{"compound": "breakdown of Al(C₂H₅)₃Br already adsorbed on Al/Sc-terminated Al₃Sc(111) into Al(C₂H₅)₂Br* and C₂H₅*", "method": "harmonic transition-state theory on RPBE//rev-vdW-DF2", "remark": "DFT didn't follow the whole path", "200 °C forward rate constant, log10(k/s⁻¹)": 7.4, "300 °C forward rate constant, log10(k/s⁻¹)": 8.1, "400 °C forward rate constant, log10(k/s⁻¹)": 8.7, "log10 of the backward rate constant in site⁻¹ s⁻¹ at 300 °C and unit coverages": 5.9}